DFT results

Formula  Space group  Theory  Real dielectric function ε1(633 nm)  Imaginary permittivity ε″ at 633 nm
AuPd₂Nb  No. 59  r²SCAN  7.2  30
Sn₂AlPd₉  No. 123  r²SCAN  -5.8  33
Ag4AuZn2  Pbam  r²SCAN  -21  13
ScGeTe₃  No. 11  r²SCAN+rVV10  13  9.7